Computed values

With r²SCAN, we obtain for an O atom (bonded to 1 In and 2 Ga; 3.86 Å from the defect) at interstitial H (charge -1; as a hydroxyl; nearest metals In at 2.5 Å, Zn at 2.6 Å, In at 2.6 Å, Ga at 2.8 Å and Zn at 2.8 Å) in non-crystalline InGaZnO4 formed by cooling at 3 kelvin per picosecond (remark: not checked against measurements; a learned potential made the glass; it may ionize in a larger cell; metals trap two of the electrons, and in HSE06 such forms are almost never as stable as charge +1; without the cell's charged background, about 0.2 eV higher per unit of positive charge; with the core hole its sign may differ) an initial-state O 1s core-level shift (CLS) from the mean O binding energy in the defect-free film of 0.05 eV and a defect-induced initial-state shift in the O 1s binding energy of the same atom of -0.17 eV.